Simulation summary

Calculations on thermal ALD of Al3Ti on Al-terminated Al3Ti(110) from Ti(CH3)Cl3, then Al(C2H5)3 (doses: 10 Pa for 2 s then 100 Pa for 10 s, with 5 s purges) with a mean-field microkinetic model on rev-vdW-DF2 (worse than guessing on published processes) (remark: this model missed its lab check; growth from the precursor alone may be false; the model has no sink for the precursor's carbon, so any that stays limits growth; saturation is unsure, as dense layers rebuild the surface; unlimited, CVD-like growth from an endless supply of gas, off the film's composition, with solid TiC favoured; the amount may depend on the film's assumed reach) yield a net areal density of Al atoms added per cycle at 400 °C of 310 atoms/nm² and a net areal density of Ti atoms added per cycle at 400 °C of 300 atoms/nm².